First-principles data

CuPd2Sn (space group Fm-3m) | LDA | volume 14.7 Å³/atom
AlN2Sc (space group P-4m2), ε_biax = +2% in the (110) plane | AM05 | volume 12.4 Å³/atom
AgHg2InSe4 (space group I-42m), ε_biax = -2% in the (001) plane | HISS | volume 27.9 Å³/atom
InGeGaTe3 (space group C2) | MACE-MPA-0 (machine-learned potential) | volume 28.2 Å³/atom
SrCaPb2O6 (space group Pmc21) | PBEsol | volume 14.2 Å³/atom
SnGeSSe (space group Cm) | r2SCAN | volume 24.8 Å³/atom
BaCu2P4 (space group I4/mmm) | PBEsol | volume 18.5 Å³/atom
AlCsH6NaRb (space group F-43m) | SCAN | volume 14.8 Å³/atom